Simulation summary

Crystal; Symmetry; System; Theory; Remark; Result
α-quartz GeO2; P3121; P-for-Ge substitution complexed with a vacant Ge site, charge -1, atom: Ge with 5 O at 1.77 to 1.94 Å, 3.1 Å from the defect; r2SCAN ΔSCF; such values missed their lab check; "ΔBE(Ge 2p) vs. defect-free bulk -0.67 eV; Ge 2p initial-state CLS vs. defect-free bulk -0.59 eV; final-state contribution to the Ge 2p core-level shift relative to the perfect crystal -0.08 eV"
hexagonal La2O3; P-3m1; Ge-for-La substitution complexed with a Ge-for-La substitution, charge 0, atom: Ge with 3 O at 1.91 to 2.07 Å, part of the defect; PBEsol ΔSCF on r2SCAN geometries; such values missed their lab check; Ge 2p XPS chemical shift vs. Ge on the La site (q = +1) -1.17 eV
GeO2 on Ge(001); -; "Ge atom (bonded to 4 O at 1.65 to 1.81 Å; 1.7 Å from the defect's centre; 4.2 Å into the amorphous GeO2 from the interface) at an O dangling bond (backed by one Ge) (charge -1; 5.1 Å into the amorphous GeO2 from the interface) in a stack"; PBEsol ΔSCF on HSE06 geometries; "atoms' shifts narrowly missed their lab check; one small model of the interface; includes this model's interface dipole"; "ΔBE(Ge 2p) vs. the interior mean of defect-free Ge 0.16 eV; Ge 2p ΔBE (initial-state part, ref. mean BE inside the Ge without the defect) -1.74 eV; Ge 2p final-state shift, referenced to the mean peak position in the interior of the pristine Ge 1.90 eV"
pseudomorphic Si0.5Ge0.5 on Si(001); -; "Ge atom (bonded to 1 Si at 2.40 Å and 2 Ge at 2.46 to 2.51 Å; 3.5 Å from the defect's centre; 3.2 Å into the Si0.5Ge0.5 from the interface) at a Ge vacancy (charge -2; 0.7 Å into the Si0.5Ge0.5 from the interface) in a stack"; r2SCAN ΔSCF on HSE06 geometries; "atoms' shifts narrowly missed their lab check; one small model of the interface"; ΔEB(Ge 2p) relative to the same atom in the defect-free system -0.92 eV
AlN; -; Be-for-Al substitution complexed with a Ge-for-Al substitution, charge 0, atom: Ge with 4 N at 1.86 to 1.89 Å, part of the defect; PBEsol ΔSCF on r2SCAN geometries; such values missed their lab check; Ge 2p XPS chemical shift vs. Ge on the Al site (q = +1) -0.60 eV
coherently strained Si0.75Ge0.25 on (001) silicon; -; "Ge atom (bonded to 4 Si at 2.39 to 2.40 Å; 3.8 Å from the defect's centre; 6.2 Å into the Si0.75Ge0.25 from the other interface) at a Ge vacancy (charge 0; 7.6 Å into the Si0.75Ge0.25 from the interface) in a stack"; r2SCAN ΔSCF on HSE06 geometries; "atoms' shifts narrowly missed their lab check; one small model of the interface"; ΔEB(Ge 2p) relative to the same atom in the defect-free system -0.11 eV
cubic Y2O3; -; Ge-for-Y substitution complexed with the H interstitial, charge +2, on the Y site with 6 O at 2.25 to 2.33 Å, atom: Ge with 4 O at 1.80 to 1.83 Å, part of the defect; PBEsol ΔSCF on r2SCAN geometries; such values missed their lab check; Ge 2p XPS chemical shift vs. Ge on the Y site (q = +1) 0.27 eV